Computed values

Crystal	Symmetry	System	Functional	Remark	Conduction band minimum below the vacuum level [eV]
monoclinic SnGeS2Se2	Pm	two-dimensional crystal, thickness of 3 layers	vdW-DF-cx	doubtful	5.54